Simulation summary

r2SCAN predicts that cubic MgZrCoRh (space group F-43m, No. 216) has a formation energy of -0.46 eV/atom. r2SCAN predicts that hexagonal ScRh$_6$Sb$_4$ (space group P-6m2, No. 187) has a mean interband ε2 from 800 to 2500 nm of 25.